DFT results

Calculations on BaPt4Cd [F-43m] with r2SCAN+SOC yield a heat of formation of -0.50 eV per atom.

With DFT (PBEsol), we obtain for CaTi2Pt3 [P4/mmm, No. 123] a heat of formation of -0.85 eV per atom.

With DFT (PBEsol), we obtain for PtGe2 (platinum digermanide) [Fm-3m, No. 225] a heat of formation of -0.36 eV per atom.

Calculations on Mg3Zn4Se7 [R3, No. 146] with r2SCAN meta-GGA yield a heat of formation of -1.10 eV per atom.

With PBEsol+D3(BJ), we obtain for AgHg2BS4 [Pmn21] (remark: doubtful: it includes the strain energy of another functional's geometry) a heat of formation of -0.32 eV per atom.

With DFT (PBEsol), we obtain for ScTaIr2 [Pm, No. 6] a heat of formation of -0.71 eV per atom.

With r2SCAN+rVV10, we obtain for LaNiGe [P4/nmm, No. 129] a heat of formation of -0.72 eV per atom.

Calculations on LaAgSb [I4_1md, No. 109] with r2SCAN+rVV10+SOC (remark: doubtful: it includes the strain energy of another functional's geometry) yield a heat of formation of -0.84 eV per atom.

With r2SCAN meta-GGA, we obtain for ordered Sc0.5In0.5ZrN2 [Cmmm, No. 65] a heat of formation of -1.42 eV per atom.

Calculations on NaGaH [R-3m, No. 166] with OFR2 yield a heat of formation of -0.19 eV per atom.

With PET-OMat-S (machine-learned potential), we obtain for Ga6NP5 [Pmm2] a heat of formation of -0.35 eV per atom.

With DFT (PBEsol), we obtain for KPbSb [P4/nmm] a heat of formation of -0.25 eV per atom.

Calculations on BeHgMgTe3 [Imm2, No. 44] with MACE-MPA-0 (machine-learned potential) yield a heat of formation of -0.42 eV per atom.

With HSE06 hybrid DFT, we obtain for BeHgMnTe3 [Imm2] (remark: not the ground state) a heat of formation of -0.44 eV per atom.

With PET-OMat-S (machine-learned potential), we obtain for Ti6In2P [P-62m, No. 189] a heat of formation of -0.45 eV per atom.

Calculations on KPtO6I [P312, No. 149] with r2SCAN meta-GGA yield a heat of formation of -0.81 eV per atom.

Calculations on Pb2Sc2STe4 [R3m, No. 160] with DFT-LDA (remark: doubtful: it includes the strain energy of another functional's geometry) yield a heat of formation of -0.78 eV per atom.

Calculations on ordered Sn0.4Si0.6 [R3m, No. 160] with HSE06 hybrid DFT yield a heat of formation of 0.15 eV per atom.

With HSE06 hybrid DFT, we obtain for Hf3NbAl2C2 [P3m1, No. 156] a heat of formation of -0.76 eV per atom.

Calculations on La2Y3LiS8 [P1, No. 1] with MACE-MPA-0 (machine-learned potential) yield a heat of formation of -2.02 eV per atom.

Calculations on Mg4IrCuSn2 [P-6m2] with PET-OMAD-S (machine-learned potential) yield a heat of formation of -0.26 eV per atom.

With r2SCAN meta-GGA, we obtain for MgTiAu4 [Cmmm, No. 65] a heat of formation of -0.52 eV per atom.

Calculations on GeHf3C3Sn [Amm2, No. 38] with DFT-LDA (remark: doubtful: it includes the strain energy of another functional's geometry) yield a heat of formation of 0.32 eV per atom.

Calculations on ScAsS [P4/nmm] with RPA@r2SCAN yield a heat of formation of -1.54 eV per atom.